Simulation summary

## La3Cu2Zn7 (space group C2/m), Pd-on-Cu substitution, 1 in 6
DFT (PBEsol) results
substitution energy: -0.96 eV

## Hf2ZrVS8 (space group P2/m), N substituting for S (next to 2 Hf and 1 V), 1 in 16
PET-OMat-S (machine-learned potential) results
remark: doubtful: it includes the strain energy of another functional's geometry
substitution energy: 0.61 eV

## Ti2ZnSb3 (space group P-4m2), In-on-Zn substitution, 1 in 4
DFT (r2SCAN) results
substitution energy: 0.38 eV

## Cs2InBiI6 (space group R-3), Sb-on-Bi substitution, 1 in 4
DFT (PBEsol) results
substitution energy: 0.42 eV